Simulation summary

Within DFT (LDA), TaNb2WC4 (Pmm2) (remark: doubtful: it includes the strain energy of another functional's geometry) is found to have a heat of formation of -0.23 eV atom⁻¹.
Within DFT (PBE), HfTa3C4 (Pm-3m) (+3% biaxial strain in the (111) plane) is found to have a volume of 12.0 Å^3/atom.